At the rev-vdW-DF2 level, MgTi2C in R3m shows a N(E) within ~0.2 eV of EF of 0.727 states/eV per atom and an avg. Fermi velocity vF of 2.648 10⁵ m/s.

According to DFT (PBEsol), YZn2Ge2 in P-3m1 (remark: without LO-TO splitting) has a highest-frequency Γ mode without LO–TO splitting of 221 cm^-1.

According to PET-OMAD-S (machine-learned potential), ordered Hf0.5Zr0.5O2 in Pmn21 has a K0 of 236 GPa.

According to hybrid DFT (HSE06), CsRbTlInTe2 in Pm has an atomic volume of 44.8 Å3/atom.

At the DFT (PBEsol) level, ordered InP0.4As0.4Sb0.2 in Imm2 shows a heat of formation of -0.14 eV/atom.

At the hybrid DFT (HSE06) level, LiSrN in P42/mmc shows a calculated energy gap of 1.17 eV.

At the hybrid DFT (HSE06) level, CaAuO2 in C2/m shows a calculated smallest direct gap of 2.667 eV.

According to MACE-MPA-0 (machine-learned potential), Sr2NiCuSb2 in P-6m2 (+2.4% biaxial strain in the (0001) plane) has an E_strained − E_unstrained of 11.11 meV per atom and a ⟨σ∥⟩ (tension positive) of 2.772 GPa.